DFT results

LuH2Br [R-3m], sheet, 2 layers / rev-vdW-DF2 / theoretical band gap: 1.5 eV
MoGeSi [P4/nmm] / PBEsol / volume: 15 Å³/atom
Mn3Sn, (10-10)-oriented slab, thickness ~9 Å, Pt replacing the outermost Sn atoms / HSE06 / theoretical band gap: 0.0 eV
Fe9Se8 [Fm-3m] / SOGGA (remark: doubtful) / density of states within about 0.4 eV of the Fermi level: 0.885 states/eV per atom / spin polarisation near the Fermi level: -50.46 % / largest spin moment on one atom: 1.894 μB
CsScCdBr6 [P312] / HSE06 (remark: doubtful) / electron effective mass: 1.03 m_e
K2PdF3Cl [Amm2], point defect In_Pd, 1/4 substitution / HSE06 / theoretical widest gap near the Fermi level: 2.830 eV / theoretical gap between filled and empty levels: 2.830 eV / net spin moment of the cell: 1 μB / largest spin moment on one atom: 0.791 μB
HfPtPd2 [P4/mmm], point defect Cu_Pd, x_Cu = 25% / AM05 / density of states within about 0.4 eV of the Fermi level: 0.713 states/eV per atom
ordered In0.125Ga0.875Sb [Pmm2], neutral point defect Ga_Sb (site 2 of 6), supercell size: 32 atoms / HSE06 / theoretical widest gap near the Fermi level: 0.205 eV / theoretical gap between filled and empty levels: 0.000 eV